formula, symmetry, functional, result
doubly ordered perovskite NaHoNiWO6, -, r2SCAN+U, O 2p orbital occupancy per atom 5.0; band center ε_2p − E_VBM of occupied O states -2.57 eV
rock-salt InN, Fm-3m, r²SCAN, In 5s orbital occupancy per atom 0.7; band center ε_5s − E_VBM of occupied In states -5.88 eV; In 5p orbital occupancy per atom 0.9; band center ε_5p − E_VBM of occupied In states -3.42 eV; N 2p orbital occupancy per atom 4.2; band center ε_2p − E_VBM of occupied N states -2.43 eV
Ac2TiP2N6, R-3m, r²SCAN, Ac 6d orbital occupancy per atom 1.2; band center ε_6d − E_VBM of occupied Ac states -3.36 eV; Ac 5f orbital occupancy per atom 0.4; band center ε_5f − E_VBM of occupied Ac states -2.99 eV; Ti 3d orbital occupancy per atom 2.1; band center ε_3d − E_VBM of occupied Ti states -4.15 eV
C8H6F3N5O2, P-1, r2SCAN+rVV10, N 2p orbital occupancy per atom 3.4; band center ε_2p − E_VBM of occupied N states -4.51 eV; F 2p orbital occupancy per atom 5.1; band center ε_2p − E_VBM of occupied F states -5.19 eV